{"formula": "MgGa₂Se₄", "sg": "I4̄", "xc": "vdW-DF3-opt2", "volume [Å³ per atom]": 25.3}